- amorphous Al31Ta26Hf23La20 oxide: r2SCAN+rVV10 (remark: a learned potential made the glass) density 6.77 g cm⁻³
- Si₀.₆₃Ca₀.₃₇O₀.₈₁N₀.₅₄ glass: r2SCAN+rVV10 (remark: a learned potential made the glass) density 2.84 g cm⁻³